Co₆ZrSi₄ (P-6m2) by PET-OMat-S (machine-learned potential) → wavenumber of the lowest-lying optical phonon at the Brillouin zone centre (negative if imaginary) 122.5 cm⁻¹
TaMo₄Ni (P3m1) by EAM (force field) → elastic stiffness c11 172.9 GPa, elastic stiffness c12 90.04 GPa, elastic stiffness c13 63.62 GPa, elastic stiffness c33 204.6 GPa, elastic stiffness c44 16.01 GPa
AlSH (P-6m2) by r2SCAN meta-GGA → density of states N(E) averaged over approximately EF ± 0.2 eV 0.130 states/eV per atom
Fe₂Pt₅Zn (I4/mmm), nonmagnetic calculation by DFT (PBEsol) → density of states N(E) averaged over approximately EF ± 0.4 eV 1.393 states/eV per atom, ΔE relative to the FM-initialized calculation 565.5 meV per Fe atom